Relaxed structures from a DFT study of the gas-phase ligand exchange SiH(OCH3)3 + BH3 → SiH2(OCH3)2 + BH2OCH3

They can include metastable forms and fragments. Learned potentials proposed many of the starting structures.

The reactants' complex (1 B, 3 C, 13 H, 3 O and 1 Si atoms, singlet), relaxed in ωB97X-D3(BJ):
21
pbc="F F F"
C 2.558 -0.089 -0.503
H 2.957 0.648 0.214
H 3.33 -0.299 -1.257
H 2.312 -1.018 0.034
O 1.412 0.415 -1.177
Si 0.092 1.019 -0.468
H 0.222 2.432 -0.072
O -0.116 0.218 1.014
C -0.678 0.859 2.167
H -0.301 0.33 3.052
H -1.774 0.784 2.129
H -0.364 1.912 2.189
O -1.197 0.907 -1.424
C -1.59 -0.206 -2.225
H -0.712 -0.705 -2.663
H -2.146 -0.933 -1.615
H -2.236 0.17 -3.032
B -0.405 -1.394 0.927
H -1.606 -1.5 1.071
H -0.018 -1.679 -0.187
H 0.259 -1.869 1.825
